First-principles data

At the r²SCAN+rVV10 level, ZrCl4 on AlN(0001) with the top Al atoms 75% OH- and 25% H2O-covered (adsorbed without dissociation, 1.00/nm²) (remark: partly dissociated, with a bond stretched by over 18%; the slab has an unscreened polarization field; the surface is metastable, as it has a lower form; a bond of the surface opens) shows a surface deformation energy of 2.42 eV, a distortion energy of the adsorbate, E_dist,ads of 3.56 eV, an interaction energy between the distorted adsorbate and distorted surface of -8.23 eV, a nonlocal dispersion component of E_ads of -0.55 eV, a ΔZPVE upon adsorption of 0.03 eV and an ω_max of the adsorbate (harmonic) of 337 cm⁻¹.
At the DFT-LDA level, tetragonal (P42/nmc) HfO2 with Ba on 6.25% of the cation sites and compensating vacancies on 3.12% of the O sites (clamped to the polar phase's (111) plane at +2% biaxial strain, in its own lowest orientation, one quasi-random Hf30Ba2O62 cell) (remark: the same calculation in r2SCAN+rVV10 missed its lab check; the tetragonal cell is distorted, and is tetragonal only on average) shows a relative energy with respect to the ferroelectric Pca2_1 film of 8.3 meV per formula unit.
At the r²SCAN level, an O atom (bonded to 3 In; to 4 In without the defect; 3.98 Å from the defect) at interstitial H (charge -1; as a hydroxyl; nearest metals In at 2.6 Å, In at 2.7 Å, In at 2.7 Å, In at 3.0 Å and In at 3.1 Å) in amorphous In-Zn-O with In:Zn = 5:1 (remark: such values missed their lab check; a learned potential made the glass; it may ionize in a larger cell; metals trap two of the electrons, and in HSE06 such forms are almost never as stable as charge +1; includes a lasting rearrangement of the glass) shows an oxygen-17 quadrupolar coupling C_Q of -2.81 MHz and a quadrupole asymmetry parameter η of 0.77.
At the HISS level, Cl on O's site in Cu2O (Pn-3m) (net spin 1 μB at charge 0 and 0 μB at charge -1, in a metastable form at charge -1) (remark: it has rearranged away from the named sites; one charge is never the lowest (negative U); such values missed their lab check) shows a vertical emission energy for radiative electron capture at charge state 0 of 0.61 eV, an E_opt (vertical), electron photoionization to the conduction band from charge -1 of 1.31 eV, a vertical optical emission energy, defect to valence band, charge -1 before capture of 1.54 eV and a vertical excitation energy from the VBM to the defect level, initial charge state 0 of 2.25 eV.
At the RPBE level, an isolated Pt adatom on strained Ti(0001) (in-plane ε_xx = ε_yy = −1.5%) (remark: not checked against measurements) shows an adatom migration barrier for hopping in the most favorable direction of 0.236 eV.
According to r²SCAN, a silicon–silicon defect pair (Si_C–Si_C) in 4H-SiC (4H polytype, charge +2, Cs symmetry, local vibrational mode: the 3rd highest of 3, in a phonon gap) (remark: its lab check passed, but had no case like this) has a harmonic frequency ω of 655 cm⁻¹ and a harmonic vibrational frequency with silicon-30 substituted for the defect's silicon-28 atom of 647 cm⁻¹.
At the RPBE//rev-vdW-DF2 level, Al(CH2CHCH2)I2* → AlI2* + CH2CHCH2* on Al-terminated NiAl(100) shows a barrier height from the adsorbed reactant to the transition state of 0.32 eV and a transition-state energy relative to the gas-phase reactant of -1.91 eV.
According to r²SCAN, Ag-for-Si substitution at the Si-terminated CoSi2(111)/Ta-terminated TaN(0001) (WC-type) CSL interface (preferred site, area per solute 0.86 nm², surface cell ratio 7:12, relative rotation 10.9°, residual TaN strain -2.2% / -2.2%) (remark: an idealized interface, with no sites tried inside the TaN) has a smallest Ag-Co spacing around the Ag solute of 2.51 Å, a smallest Ag-Si spacing around the Ag solute of 2.61 Å, a Bader charge of the Ag solute of -0.17 e and a Voronoi cell volume of the Ag solute of 15.2 Å^3.
At the RPBE//rev-vdW-DF2 level, the reaction CO* → C* + O* on Mo(110) precovered with 2.3 acac per nm² (1.75 nm² cell, acac: acetylacetonate) (remark: the layer has a lower arrangement that the search missed; any barrier to entering the layer is left out) shows a transition-state energy relative to the gas-phase reactant of -0.33 eV.
According to r²SCAN+rVV10//rev-vdW-DF2, the reaction I2* → 2 I* on Si-terminated MnP-type RhSi(011) (axes b < a < c) precovered with 8.8 Cl per nm² (supercell area of 1.58 nm²) (remark: the same calculation in rev-vdW-DF2 missed its lab check on clean surfaces' barriers; the saddle has no imaginary mode on a rigid slab; any barrier to entering the layer is left out) has a transition-state energy relative to the gas-phase reactant of -0.14 eV.
At the r²SCAN level, Si on Hf's site near the interface of HfO2 on Si(001) (2.4 Å into the amorphous HfO2 from interface 2, the lower (001) face of Si against HfO2, at a site bonded to 7 O, Fermi level at the VBM of Si, against Si and hcp Hf) (remark: one site in one model; not checked against measurements) shows a ΔH_f (q = 0) of 3.38 eV.
At the r²SCAN+rVV10//rev-vdW-DF2 level, NH2_ads + O_ads → NH_ads + OH_ads on the Al-terminated D023-ZrAl3(110) surface (remark: not checked against measurements) shows a ΔE_rxn (species adsorbed separately) of 0.67 eV.